Computed values

GaScY in P4/nmm, tetragonal, constrained to the YScSn lattice by hybrid DFT (HSE06) → density of states within about 0.2 eV of the Fermi energy 0.787 states/eV per atom
trigonal Zr2SSeTe2 in P3m1, No. 156, -1% [11-20] uniaxial strain by vdW-DF3-opt2 → density of states within about 0.2 eV of the Fermi energy 0.271 states/eV per atom, strain energy 0.728 meV atom⁻¹, uniaxial stress (+ tensile, − compressive) -0.771 GPa
β-WB in Cmcm, -0.5% uniaxial strain along [001] by TM → density of states within about 0.2 eV of the Fermi energy 0.399 states/eV per atom, average Fermi velocity 6.669 10⁵ m/s, strain energy 0.341 meV atom⁻¹, uniaxial stress (+ tensile, − compressive) -2.093 GPa
Sc3C2 in P-3m1 by DFT (r2SCAN) → density of states within about 0.2 eV of the Fermi energy 0.329 states/eV per atom, direction-averaged Drude plasma frequency 1.946 eV, ħω_p,ab 2.372 eV, direction-averaged ρλ 37.28 10⁻¹⁶ Ω m², basal-plane ρλ 25.13 10⁻¹⁶ Ω m²
AuCu$_{3}$Zn$_{4}$ in P4/mmm, tetragonal, constrained to the Pt$_{3}$AuZn$_{4}$ lattice by DFT (r2SCAN) → density of states within about 0.2 eV of the Fermi energy 0.263 states/eV per atom
AuMnO$_{2}$ in C2/m, monoclinic, constrained to the AgMnO$_{2}$ lattice by DFT-PBEsol → density of states within about 0.2 eV of the Fermi energy 0.206 states/eV per atom, average Fermi velocity 2.428 10⁵ m/s, spin polarisation near the Fermi level 7.12 %, maximum site-projected spin moment 3.310 μB
Sb2CrO2Se3 in I4/mmm by AM05 → density of states within about 0.2 eV of the Fermi energy 0.603 states/eV per atom, spin polarisation near the Fermi level 40.03 %, maximum site-projected spin moment 3.051 μB
TeTi$_{5}$ in Cmmm, orthorhombic by SG4 → density of states within about 0.2 eV of the Fermi energy 1.329 states/eV per atom
Cu$_{2}$LaMg in P6$_{3}$/mmc, hexagonal by DFT (r2SCAN) (remark: doubtful: it relaxed to a cell whose proportions differ from the given one's by over 8%) → density of states within about 0.2 eV of the Fermi energy 0.719 states/eV per atom
CoCuNiSn$_{2}$ in P3m1, trigonal, (11$\bar{2}$0) plane strained biaxially by -1% by DFT (r2SCAN) → density of states within about 0.2 eV of the Fermi energy 0.543 states/eV per atom, strain energy 2.378 meV atom⁻¹, mean in-plane stress (negative in compression) -2.506 GPa
Ge$_{2}$MoNi$_{2}$Pd in P4mm, tetragonal by TPSS → density of states within about 0.2 eV of the Fermi energy 0.840 states/eV per atom
TiZr in P2$_{1}$/m, monoclinic, constrained to the TiTa lattice by WC (remark: doubtful: a control may not isolate what it is meant to, or may not be quite as described) → density of states within about 0.2 eV of the Fermi energy 1.235 states/eV per atom
TiPtAl in P63/mmc, +2.4% uniaxial strain along [11-20] by r²SCAN-L → density of states within about 0.2 eV of the Fermi energy 0.667 states/eV per atom
Mo2N in R-3m, at 4 GPa by DFT (LDA) → density of states within about 0.2 eV of the Fermi energy 0.550 states/eV per atom, average Fermi velocity 4.286 10⁵ m/s
InTi$_{2}$ in Cmcm, orthorhombic by HISS+SOC → density of states within about 0.2 eV of the Fermi energy 0.464 states/eV per atom
C$_{2}$InSiTi$_{4}$ in P$\bar{6}$m2, hexagonal by mBEEF → density of states within about 0.2 eV of the Fermi energy 0.393 states/eV per atom
Sc2TaNbGe2 in P-4m2 by LAK → density of states within about 0.2 eV of the Fermi energy 0.888 states/eV per atom
Pd4InGaAl4 in C2/m, -1% uniaxial strain along [001] by DFT (r2SCAN) → density of states within about 0.2 eV of the Fermi energy 0.237 states/eV per atom, strain energy 0.782 meV atom⁻¹, uniaxial stress (+ tensile, − compressive) -1.504 GPa
Ag$_{4}$NiSn in C2/m, monoclinic, constrained to the PdAg$_{4}$Sn lattice by r²SCAN+rVV10 → density of states within about 0.2 eV of the Fermi energy 0.421 states/eV per atom
GaAlNAs in P3m1 by DFT-PBEsol → density of states within about 0.2 eV of the Fermi energy 0.150 states/eV per atom, direction-averaged Drude plasma frequency 2.627 eV, ħω_p,ab 2.871 eV, Drude plasma frequency for light polarized along c 2.053 eV, direction-averaged ρλ 40.51 10⁻¹⁶ Ω m², basal-plane ρλ 32.62 10⁻¹⁶ Ω m²
CO$_{2}$V$_{6}$ in P$\bar{3}$1m, trigonal, constrained to the Ti$_{6}$CO$_{2}$ lattice by PBEsol+U → density of states within about 0.2 eV of the Fermi energy 0.876 states/eV per atom
Ag$_{2}$BaSn$_{2}$ in I4/mmm, tetragonal by DFT-PBEsol → density of states within about 0.2 eV of the Fermi energy 0.359 states/eV per atom
Hf2MoCu in Fm-3m by DFT (r2SCAN) → density of states within about 0.2 eV of the Fermi energy 0.663 states/eV per atom, average Fermi velocity 4.321 10⁵ m/s, polycrystalline shear modulus in the Voigt-Reuss-Hill approximation 64.01 GPa, aggregate Young's modulus Y (VRH) 169.1 GPa, elastic stiffness coefficient c$_{11}$ 228.3 GPa, elastic stiffness coefficient c$_{12}$ 121.8 GPa
GaS$_{5}$SbSn$_{2}$ in R3m, rhombohedral by DFT (LDA) → density of states within about 0.2 eV of the Fermi energy 0.298 states/eV per atom